Simulation summary

hybrid DFT (HSE06) gives Mn4FeRu3Ni4Sn4 (space group P-43m, No. 215) a density of states within about 0.4 eV of the Fermi level of 0.302 states/eV per atom, a spin polarisation near the Fermi level of 19.40 % and a largest spin moment on one atom of 4.095 μB.